According to DFT (PBEsol), aluminum cluster containing 5 atoms, supported on copper(111) (lowest form found, unreacted with the surface) (remark: the same calculation in r2SCAN+rVV10 missed its lab check; a larger cell may hold a lower, longer shape) has an Eb = [n E_adatom/slab − E_cluster/slab − (n − 1) E_slab]/n of 0.44 eV, an energy required to detach a single atom from the cluster onto the bare surface as an isolated adatom of 0.86 eV, a formation energy per metal atom (reference: bulk metal) of -0.01 eV, an energy released per atom on forming the adsorbed cluster from free gas-phase atoms (positive if exothermic) of 3.82 eV and a dissociation energy into adsorbed 3-atom and 2-atom clusters of 1.08 eV. At the r2SCAN meta-GGA level, an O atom (bonded to 2 In and 1 Ga; 3.17 Å from the defect) at interstitial H (charge -1; as a hydroxyl; nearest metals Ga at 2.5 Å, Ga at 2.5 Å, Zn at 2.6 Å, Zn at 3.0 Å and In at 3.3 Å) in a-InGaZnO4 (remark: such values missed their lab check; a learned potential made the glass; it may ionize in a larger cell; metals trap two of the electrons, and in HSE06 such forms are almost never as stable as charge +1; includes a lasting rearrangement of the glass) shows a ¹⁷O NMR quadrupolar coupling parameter C_Q of 5.64 MHz and a quadrupolar asymmetry parameter ηQ of 0.50. According to a collision-limit estimate on r²SCAN-D4//PBE0-D3(BJ), the gas-phase reaction P(OH)2 → P(OH) + OH (remark: not checked against measurements) has a log10 of an upper bound on the high-pressure rate constant in s⁻¹ at 200 °C of -25.9, a log10 of an upper bound on the high-pressure rate constant in s⁻¹ at 300 °C of -18.5 and a log10 of an upper bound on the high-pressure rate constant in s⁻¹ at 400 °C of -13.2. At the PBEsol ΔSCF on r²SCAN+rVV10 geometries level, a C atom (bonded to 2 H and 2 C) of intact adsorbed (3-aminopropyl)triethoxysilane on hydroxylated m-HfO2(-111) with terminal and bridging OH coverages of 2.3 and 2.3 nm⁻² (coverage 0.76 per nm²) (remark: its lab check passed, but had no case like this; partly dissociated, with a bond stretched by over 18%; a bond of the surface opens) shows an EB(C 1s) (adsorbate-free surface E_vac = 0, calibrated to one experimental line) of 289.81 eV. At the DFT (PBEsol) level, the band of the C-H stretch of CH2 bonded to C and N (the higher in wavenumber of 2 such; one mode per cell) at the reacting site after the step O-H* + Hf(NEtMe)4 → O-Hf(NEtMe)3* + HNEtMe on Si(100)-2×1 saturated with one OH and one H per dimer (OH groups aligned on one side of the row) (1.2 nm² cell) (remark: the product may have lower forms) shows a wave number (harmonic) of 2956 cm⁻¹. At the r²SCAN+rVV10 level, La-doped tetragonal (P42/nmc) ZrO2 with La on 6.25% of cation sites and compensating vacancies on 1.56% of O sites (clamped to the polar phase's (111) plane at -3% biaxial strain, in its own lowest orientation, one quasi-random Zr30La2O63 cell) (remark: not checked against measurements; the tetragonal cell is distorted, and is tetragonal only on average) shows a minimum pseudocubic lattice parameter of 5.142 angstrom, an intermediate pseudocubic lattice constant of 5.151 angstrom and a longest pseudocubic lattice parameter of 5.328 angstrom. According to HSE06 on r²SCAN+rVV10 geometries, Gd-doped tetragonal (P42/nmc) HfO2 with Gd on 6.25% of cation sites and compensating vacancies on 1.56% of O sites (clamped to the polar phase's (111) plane at +2% biaxial strain, in its own lowest orientation, one quasi-random Hf30Gd2O63 cell) (remark: not checked against measurements; the tetragonal cell is distorted, and is tetragonal only on average; 4f levels left out) has a theoretical VBM–CBM gap (counting any defect levels) of 5.96 eV. According to rev-vdW-DF2, the splitting of adsorbed SiHI2 into adsorbed SiHI and one iodine adatom on the silicon-terminated (210) face of TiSi (axis lengths b < c < a) (remark: this method missed its lab check; a bond is so stretched that an adsorbate may be little more than its pieces; the path may not begin at the reactant's pose) has an activation barrier relative to the adsorbed reactant of 0.11 eV. According to DFT-LDA, the polar Pca2₁ phase of ZrO2 with 6.25 cat.% In and 6.25 cat.% Ta (stress-free, one quasi-random Zr28In2Ta2O64 cell) has a tr(ε^S)/3 (static, relative) of 24.5, a static dielectric constant along the long a axis at fixed strain of 21.3, a static dielectric tensor component ε22 at constant strain of 26.8 and an εcc(0) at fixed strain, c being the polar axis of 25.5. At the r²SCAN+rVV10 level, initially clean, siloxane-capped alpha-quartz SiO2(0001) after adsorption of 0.7 × 10¹⁴ HF molecules/cm² (1.44 nm² cell) (remark: a rebuilt layer, which a real surface needn't reach) shows a Bader charge state (average net charge) of newly added F attached to 1 Si of -0.86 e and a ⟨d(F–Si)⟩ for added F bonded to 1 Si of 1.565 angstrom. At the r²SCAN+rVV10 level, wurtzite AlN with 4.17% Li and 4.17% P on the cation sublattice (stress-free, one quasi-random Al44Li2P2N48 cell) (remark: the same calculation in HSE06 missed its lab check) shows a theoretical VBM–CBM gap (counting any defect levels) of 3.77 eV. According to HSE06 hybrid DFT, C on the Al site in corundum (alumina) (charge 0, spin 1/2, about C3 symmetry, nucleus: Al with 6 O at 1.76 to 2.19 Å, 2.95 Å from the atom with the most spin, mean of 3 alike) (remark: the isotropic part lacks core polarization) has an aluminum-27 A-tensor principal value closest to zero of 7.01 MHz, a ²⁷Al principal hyperfine constant Aii (middle in magnitude) of 7.38 MHz and an aluminum-27 A-tensor principal value with the largest magnitude of 10.8 MHz. At the DD-RSH-CAM level, Sb on the Al site in zinc-blende aluminum phosphide [F-43m] shows a most positive stable charge of 2 e and a lowest stable defect charge state of 0.00 e. According to r²SCAN-D4//PBE0-D3(BJ), the gas-phase reaction BiMe2(nPr) → BiMe2 + nPr (remark: not checked against measurements) has a bond dissociation enthalpy (BDE) at 298 K of 181.0 kJ/mol. At the r²SCAN + defect scattering theory level, Si on Ti's site in TiSi2 [Cmcm] (remark: not checked against measurements) shows an orientationally averaged specific residual resistivity (dilute limit) of 42.3 μΩ cm per at.%, an a-axis residual resistivity per atomic percent in the dilute limit of 28.6 μΩ cm per at.%, a b-axis residual resistivity per atomic percent in the dilute limit of 75.0 μΩ cm per at.% and a Δρ0,c per at.% in the dilute limit of 23.2 μΩ cm per at.%. At the r²SCAN-D4//ωB97X-D3(BJ) level, the gas-phase dissociative electron attachment e⁻ + Ir(CO)(NO) → Ir(CO)⁻ + NO (remark: not checked against measurements) shows a thermochemical onset at 0 K of 1.75 eV. According to HSE06 ΔSCF on r²SCAN geometries, a Zn atom (with a share of the trapped electrons; neighbours O at 1.95, 1.99 and 2.02 Å; nearest metal Zn at 2.44 Å; 3.89 Å from the defect) at an O vacancy holding one H (charge -1; as H on metal; the missing O was bonded to 4 Zn; nearest metals Zn at 1.8 Å, Zn at 1.9 Å, Zn at 2.1 Å, Zn at 2.7 Å and Zn at 3.1 Å) in amorphous In-Zn mixed oxide with a molar In-to-Zn ratio of 1:5 (remark: not checked against measurements; a learned potential made the glass; it may ionize in a larger cell; metals trap two of the electrons, and in HSE06 such forms are almost never as stable as charge +1; without the cell's charged background, about 0.2 eV higher per unit of positive charge) has a Zn 2p core-level binding energy shift relative to the Zn average in the defect-free film of -0.15 eV. At the r²SCAN+rVV10 level, the reaction AlMe3 → C3H8Al* + H* (by C-H scission; AlMe3 = trimethylaluminium) at a full inhibitor layer of (dimethylamino)trimethylsilane (bound by SiMe3(NMe2) → SiC5H14N* + ½ H2; 1.9 per nm²) on bare Ru(0001) (1.57 nm² cell) (remark: not checked against measurements; the inhibitors move aside, over an unknown barrier) shows a reaction energy to the adsorbed products, relative to the separated reactants of -1.98 eV. At the HSE06 on r²SCAN geometries level, an In atom (bonded to 6 O; 2.09 Å from the defect) at an O vacancy holding one H (charge +1; as H on metal; the missing O was bonded to 3 In; nearest metals In at 2.1 Å, In at 2.1 Å, In at 2.1 Å, Ga at 3.5 Å and In at 3.8 Å) in amorphous multicomponent oxide with In, Ga and Zn cations in a mole ratio of 3:1:1 (remark: such values missed their lab check, which had only other elements; a learned potential made the glass) shows a ¹¹⁵In nuclear quadrupole coupling constant (C_Q) of 171 MHz. At the rev-vdW-DF2 level, the reaction Al(Me-amd)I2* → AlI2* + Me-amd* on Al/Sc-terminated Al3Sc(111) (Me-amd: N,N'-dimethylacetamidinate) (remark: this method missed its lab check; an adsorbate has partly split; DFT didn't follow the whole path) shows an activation barrier relative to the adsorbed reactant of 0.86 eV. According to ωB97M-V/C-PCM//B3LYP-D4, the aq. reaction producing H2 + GeH(OH)(SiH3)2 from H2O + GeH2(SiH3)2 (undissociated molecules at 1 mol/L in pure water, no explicit solvent) (remark: checked against only a few measurements) has a reaction Gibbs energy ΔrG at 25 °C of 8.3 kJ/mol. According to RPBE, cubic Os-Al compound OsAl [Pm-3m] (remark: not checked against measurements) has a Drude plasma frequency squared, (ħω_p,D)² of 67.9 eV². At the transition-state theory on rev-vdW-DF2//r²SCAN+rVV10 level, the reaction C4H12NSi* + H2O → C4H13NOSi + H* at a full inhibitor layer of bis(dimethylamino)dimethylsilane (bound by SiMe2(NMe2)2 + H* → SiC4H12N* + C2H7N; 2.0 per nm²) on β-Si3N4(0001) with 6.0 OH and 6.0 NH per nm² (1.50 nm² cell, gas at 10 Pa) (remark: r2SCAN+rVV10 missed its lab check on layers' densities and losses; the slab has a lower form) shows an activation energy for reaction out of the adsorbed state from the Arrhenius equation at 250 °C of 1.36 eV, a log10[k(250 °C)/s⁻¹] for the adsorbed precursor state reacting of -1.3, a base-10 logarithm of the reverse rate coefficient in s⁻¹ at 250 °C of -2.8, an Ea,des of the gaseous product at 250 °C (Arrhenius) of 0.84 eV, a log10(k_des/s⁻¹) of the gaseous product at 250 °C of 9.9 and a log10 γ (γ = reaction probability per collision) at 250 °C of -15.7. At the r2SCAN meta-GGA level, h-BN-like AlN with 41.7% Sc substitution on the cation sublattice, layers constrained to be planar (clamped to the wurtzite phase's (0001) plane at +3% biaxial strain, one quasi-random Al28Sc20N48 cell) (remark: not checked against measurements) shows a lattice parameter a of 3.406 angstrom and a cell length c of 4.385 angstrom. At the r²SCAN+rVV10 level, H2O adsorbed on a full inhibitor layer of trimethoxy(propyl)silane (bound by Si(nPr)(OMe)3 + H* → SiC5H13O2* + CH4O; 1.6 per nm²) on amorphous Ta2O5 with 4.7 OH per nm² (1.27 nm² cell) (remark: one patch of a glass that a learned potential made; the slab has a lower form) shows a shortest adsorbate–surface O–H distance (O of the adsorbate, H of the surface) of 1.76 angstrom, a shortest adsorbate–surface H–O distance (H of the adsorbate, O of the surface) of 1.92 angstrom and a net Bader charge of the adsorbed molecule of 0.01 e. According to optB88-vdW//rev-vdW-DF2, the surface reaction Ti(CH3CH(CH2)CH3)Br3(ads) → TiBr3(ads) + CH3CH(CH2)CH3(ads) on Al-terminated Al3Ti(110) (remark: the same calculation in rev-vdW-DF2 missed its lab check) has an activation barrier relative to the adsorbed reactant of 0.39 eV. According to optB88-vdW//rev-vdW-DF2, MoBr4 adsorbed on Mo(110) precovered with 5.3 I per nm² (1.12 nm² cell) (remark: the same calculation in rev-vdW-DF2 missed its lab check on clean surfaces; the layer rearranges into a higher form than its reference, and a lower one may exist; an adsorbed state may be short-lived; it may split as it lands) has a change in adsorbate binding energy from the clean surface (positive = weakened, negative = strengthened) of 3.26 eV. At the r2SCAN meta-GGA level, rock-salt mercury telluride [Fm-3m] (r2SCAN structure) (remark: without dispersion, so weakly bound layers or chains may lie too far apart; the lattice has imaginary phonons at 295 K in one or more functionals) shows a ballistic conductance per unit area across the (001) plane of 0.586 ×10¹⁵ S/m², a ballistic conductance per unit area across the (110) plane of 0.652 ×10¹⁵ S/m² and a ballistic conductance per unit area across the (111) plane of 0.668 ×10¹⁵ S/m². At the RPBE on r²SCAN+rVV10 geometries level, one V atom on a perfect GaSe monolayer without a substrate (remark: the same calculation in r2SCAN+rVV10 missed its lab check) shows an adsorption energy at the most stable site, relative to the isolated atom (positive = bound) of 2.21 eV. At the optB88-vdW//rev-vdW-DF2 level, the reaction CH3N(CH2)CH2CH2N(CH3)CH3* → CH3N(CH)CH2CH2N(CH3)CH3* + H* on Al/Co-terminated CoAl(110) (remark: the same calculation in rev-vdW-DF2 missed its lab check) shows an activation barrier relative to the adsorbed reactant of 0.28 eV. At the one-shot HSE06 on r²SCAN+rVV10 orbitals and geometries level, a free-standing (101) film of 6 cation layers cut from tetragonal (P42/nmc) HfO2 (indexed on a 3.6 × 3.6 × 5.2 Å cell, bare, doped with 1 Si for Hf per 45 Å² cell, dopants in the second cation layer) (remark: not checked against measurements; the k-mesh can miss a band edge) shows an IE (dopant-side face) of 8.09 eV, an IE (face away from the dopants) of 7.91 eV, an electron affinity χ on the dopant side of 2.21 eV, an electron affinity (E_vac − EC), far face of 2.03 eV and a theoretical VBM–CBM gap (counting any surface states) of 5.87 eV. According to r²SCAN on HSE06 geometries, the complex formed by a Si vacancy and O at an interstitial site in 4H-silicon carbide (4H polytype, charge -1, spin 1/2, on the hexagonal site of Si, about Cs symmetry, nucleus: Si with 4 C at 1.87 to 1.90 Å, 4.56 Å from the atom with the most spin, mean of 2 alike) (remark: the isotropic part lacks core polarization) has an isotropic HFCC of ²⁹Si of -11.8 MHz and a ²⁹Si anisotropic HFCC A_aniso (A∥ = A_iso + 2A_aniso) of -1.36 MHz.